Computed values

| Compound | Case | Method | Remark | Isotropic ⁹¹Zr hyperfine coupling a [MHz] |
|---|---|---|---|---|
| m-zirconium oxide | Si on the Zr site adjacent to C on the O site, charge +3, spin 1/2, on the O site with 3 Zr at a mean 2.09 Å, about C1 symmetry, nucleus: Zr with 6 O at 2.02 to 2.26 Å and 1 C at 2.73 Å, 2.73 Å from the atom with the most spin | DD-PBE0 on HSE06 geometries | the isotropic part is numerically unsure by about 3 MHz; the isotropic part lacks core polarization | 16.5 |